Calculated properties

| crystal | case | theory | remark | result |
|---|---|---|---|---|
| low-k organosilicate glass (SiCOH) with a 2:3 CH3:Si ratio (Si27C18O45H54 supercell) | reaction Si-O + HCl → Si-Cl + H-O of one molecule with one Si-O bond, at one 1.62 Å bond picked as typical, with the attacked Si bonded to 4 O, and the leaving O to 2 Si at an angle of 139° to the bond, with the molecule beside it, before it reacts | r2SCAN+rVV10 | the glass is a bond-switching model | Bader charge of the attacked Si 3.26 e; Bader charge of the leaving O -1.65 e; Bader charge of the molecule's Cl -0.39 e; Bader charge of the transferred H 0.37 e |
| hydrogenated amorphous silicon carbonitride (SiCN:H) with 39% H (modelled as Si36N22C28H54) | reaction Si-C + CH3OH → Si-OCH3 + H-C of one molecule with one Si-C bond, at one 1.87 Å bond picked as typical, with the attacked Si bonded to 1 N and 3 C, and the leaving C to 2 H and 2 Si at angles of 105°, 113° and 117° to the bond, in the product | r2SCAN+rVV10 | the glass is a bond-switching model | Bader charge of the attacked Si 2.96 e; Bader charge of the leaving C -0.71 e; Bader charge of the molecule's O -1.40 e; Bader charge of the transferred H 0.08 e |